Simulation summary

CrZrCN (Cm, No. 8) | DFT-PBEsol | D(E) averaged from about 0.4 eV below to about 0.4 eV above EF: 0.282 states/eV per atom | maximum local spin moment: 1.990 μB
In2Al4N3Sb3 (P3m1) | r²SCAN+rVV10 | D(E) averaged from about 0.4 eV below to about 0.4 eV above EF: 0.255 states/eV per atom
W3MoSi8 (C2/m), +3% biaxial strain in the (001) plane, other dimensions held | DFT-PBEsol | D(E) averaged from about 0.4 eV below to about 0.4 eV above EF: 0.146 states/eV per atom | total energy per atom referenced to zero strain: 39.52 meV/atom | ⟨σ∥⟩ (tension positive): 14.80 GPa
CrMoN2 (P3m1), -3% uniaxial strain along [1-100], other dimensions held | DFT (LDA) | D(E) averaged from about 0.4 eV below to about 0.4 eV above EF: 0.536 states/eV per atom
CuGa₅Se₈ (F4̄3m, No. 216), in the CuAl₅Se₈ lattice | DFT (r2SCAN) | D(E) averaged from about 0.4 eV below to about 0.4 eV above EF: 0.206 states/eV per atom
ordered Hf₀.₅Zr₀.₅FeSi (P6̄2m, No. 189) | DFT-PBE | D(E) averaged from about 0.4 eV below to about 0.4 eV above EF: 0.696 states/eV per atom | spin polarisation near the Fermi level: 10.20 % | maximum local spin moment: 0.839 μB
InAuSb₂ (P3m1, No. 156) | TPSS | D(E) averaged from about 0.4 eV below to about 0.4 eV above EF: 0.500 states/eV per atom
ScFe₃Mn₃Sn₆ (P6mm, No. 183), -0.75% biaxial strain parallel to (0001) | DFT-PBE (remark: doubtful: the average over energy may be far from the value at the Fermi level itself, and can even change the other way) | D(E) averaged from about 0.4 eV below to about 0.4 eV above EF: 0.690 states/eV per atom
hexagonal tungsten bronze NaW₃O₉ (P6/mmm, No. 191) | DFT-PBEsol | D(E) averaged from about 0.4 eV below to about 0.4 eV above EF: 0.141 states/eV per atom
TaAl₅ (R3̄c, No. 167) | DFT (LDA) | D(E) averaged from about 0.4 eV below to about 0.4 eV above EF: 0.268 states/eV per atom
AuCu₉In₂ (P3m1, No. 156) | AM05 | D(E) averaged from about 0.4 eV below to about 0.4 eV above EF: 0.335 states/eV per atom
Fe₅CuSe₆ (R3̄, No. 148), +1% biaxial strain parallel to (0001) | DFT-PBEsol | D(E) averaged from about 0.4 eV below to about 0.4 eV above EF: 1.001 states/eV per atom | spin polarisation near the Fermi level: -38.01 % | maximum local spin moment: 2.539 μB
LiCuTi₄S₈ (F4̄3m, No. 216), [111] axis strained uniaxially by +2% | DFT (r2SCAN) (remark: doubtful) | D(E) averaged from about 0.4 eV below to about 0.4 eV above EF: 0.480 states/eV per atom
Fe₂PtNi₉ (P4/mmm, No. 123) | SCAN | D(E) averaged from about 0.4 eV below to about 0.4 eV above EF: 0.805 states/eV per atom | spin polarisation near the Fermi level: -59.30 % | maximum local spin moment: 3.131 μB
pyrochlore Gd₂Mo₂O₇, [001] axis strained uniaxially by -0.5% | DFT-PBEsol | D(E) averaged from about 0.4 eV below to about 0.4 eV above EF: 0.473 states/eV per atom | spin polarisation near the Fermi level: 18.79 % | maximum local spin moment: 6.796 μB | total energy per atom referenced to zero strain: 0.238 meV/atom | uniaxial stress (+ tensile, − compressive): -1.081 GPa [expt.: unstrained Gd2Mo2O7 (pyrochlore, Fd-3m): ordered moment 5.7 μB (for Gd, saturation value, neutron diffraction)]
TaW₃S₈ (Cm, No. 8) | GFN1-xTB (tight binding) | D(E) averaged from about 0.4 eV below to about 0.4 eV above EF: 0.341 states/eV per atom